Simulation summary

We ran vdW-DF-C09 on Sn2PTeSe3 (space group C2, No. 5) and found that its DOS near E_F (about ±0.4 eV) is 0.358 states/eV per atom.
We ran AM05 on PtMn (space group P4/mmm) (+2% biaxial strain in the (100) plane) (remark: doubtful: the run may have ended in a false, metastable or unconverged electronic or spin state) and found that its DOS near E_F (about ±0.4 eV) is 0.618 states/eV per atom.
When RuW3Ni2Ag2Al8 (space group Fmmm) is calculated with DFT (LDA), the DOS near E_F (about ±0.4 eV) is 0.443 states/eV per atom.
We ran DFT-HSE06 on PuGe3 (space group P4/mmm, No. 123) and found that its DOS near E_F (about ±0.4 eV) is 0.417 states/eV per atom and its largest local magnetic moment (spin contribution) is 4.668 μ_B.